- PbCdSeTe [R3m], Sb substituting for Te, 1 in 7: PBE cell parameter a 4.368 angstrom, cell length c 21.15 angstrom, doped-site bond distance d_avg, averaged over the 6 nearest neighbours 3.104 angstrom, lattice volume change on a per-atom basis -0.422 %
- ordered Ga0.5Al0.5Bi [No. 115], germanium atom occupying a gallium lattice site, 1 in 8: PBEsol cell parameter a 4.498 angstrom, cell length c 6.353 angstrom, doped-site bond distance d_avg, averaged over the 4 nearest neighbours 2.780 angstrom, lattice volume change on a per-atom basis 0.479 %
- ordered Ga0.5Al0.5P [No. 115]: PBE cell parameter a 3.896 angstrom, cell length c 5.504 angstrom
- FeCoNi2 [No. 47]: PBEsol cell parameter a 2.418 angstrom, b 3.456 angstrom, cell length c 4.829 angstrom, mass density 9.554 g/cm3, average nearest-neighbor distance 2.404 angstrom, shortest nearest-neighbor distance 2.394 angstrom
- ordered Ge0.75Si0.25 [No. 1]: PBEsol cell parameter a 3.973 angstrom, b 7.944 angstrom, cell length c 8.885 angstrom
- InAl5N6 [No. 8]: r2SCAN cell parameter a 11.66 angstrom, b 3.165 angstrom, cell length c 7.519 angstrom
- LaAlO3 (lanthanum aluminium oxide) [No. 74], zinc atom occupying an aluminum lattice site, 1 in 8: PBEsol cell parameter a 5.360 angstrom, b 7.574 angstrom, cell length c 5.404 angstrom, doped-site bond distance d_avg, averaged over the 6 nearest neighbours 2.001 angstrom, lattice volume change on a per-atom basis 1.612 %
- In2GaTe2Se [P3m1]: PBEsol cell parameter a 4.220 angstrom, cell length c 10.19 angstrom